[SOGGA11] Ba3O8Sr3Zr (C2/m): cell volume per atom = 19.6 Å³/atom
[DFT-PBEsol] HNSr (I4mm) (remark: without LO-TO splitting): maximum zone-center phonon frequency (no LO-TO splitting) = 3244 1/cm
[PET-OMat-S (machine-learned potential)] FeW3 (Fm-3m): cell volume per atom = 14.8 Å³/atom
[DFT-PBEsol] foordite (tin niobate), (001) surface plane, thickness t = 5.6 Å (remark: doubtful: the cells may differ in a second way, such as a distortion that only some of them made, so their differences needn't come from the stated change): ionisation energy = 7.02 eV
[DFT (r2SCAN)] BaLaMn2S5 (P4/mmm), substitutional iodine on the sulfur site (IS) (site 2 of 2), substitution level 1/20 (remark: not the ground state): lattice constant a = 4.802 Å, cell parameter along the c axis = 9.397 Å, mean dopant–neighbour distance over the 2 closest atoms = 2.743 Å, ΔV/V (per-atom volumes) = 3.939 %
[DFT (r2SCAN)] Gd2Si2O7 (P21/c), (010) surface, 16.5 Å film: largest atomic spin magnetic moment = 6.921 μB
[MACE-MPA-0 (machine-learned potential)] SnGe4Si (Cm), (010) surface, 4.1 Å film, hydrogen-capped: surface energy γ relative to the bulk crystal and gas-phase H2 = 0.238 J m-2
[SevenNet-l3i5 (machine-learned potential)] AlCrMn2 (P4/mmm), neutral manganese-site vacancy (VMn), 32-site supercell, all Δμ = 0 relative to the elemental phases: E_f = 1.89 eV
[TM] Ni3Ru4, (100)-oriented slab, approximately 8 Å thick, {221} in cubic notation, with iron replacing the outermost ruthenium: DOS near EF (about ±0.2 eV) = 1.250 states/eV per atom, spin polarization ratio near the Fermi energy = -9.06 %, largest atomic spin magnetic moment = 2.933 μB
[DFT (r2SCAN)] HfPd2In (P4/mmm), neutral Hf-on-In antisite, 32-atom cell: average outward relaxation of the first-neighbor shell around the defect = -0.069 Å, greatest distance moved by any host atom = 0.165 Å
[r2SCAN+SOC] Pd2Ta (I4/mmm), (001) surface plane, thickness t = 4.2 Å: calculated VBM–CBM gap = 0.00 eV
[TASK] ordered Ga0.5Al0.5N, (010)-oriented slab, thickness ≈ 8 Å, In substituted for the outermost Ga: E_vac − E_CBM = 0.97 eV
[MACE-MPA-0 (machine-learned potential)] Ba2CoN2 (C2/m): formation energy = -0.42 eV/atom
[DFT (r2SCAN)] orthorhombic PtSi (Pnma), Zr substituting for Pt, 6.25% Zr: DOS near EF (about ±0.4 eV) = 0.281 states/eV per atom
[DFT-PBEsol] CeCo2Ge2 (I4/mmm), (100) surface, 8.0 Å film: ⟨dNN⟩ = 2.388 Å, distance between the top and bottom atomic planes of the slab = 6.431 Å, separation of the closest pair of atoms = 2.257 Å
[hybrid DFT (HSE06)] ordered Sr0.5Ca0.5CuAs (P-3m1), substitutional silicon on the arsenic site (SiAs), substitution level 1/8 (remark: doubtful: it includes the strain energy of another functional's geometry): energy of substitution = 1.84 eV